DFT results

trigonal Ga2Al2N3P (P3m1, No. 156), (0001) biaxial strain, ε∥ = +1.6%, ε⊥ = 0 | HSE06 | DOS within ~0.2 eV of EF: 0.019 states/eV per atom | ΔE vs. the undeformed cell: 7.442 meV/atom | mean in-plane stress σ∥ (positive = tensile): 5.666 GPa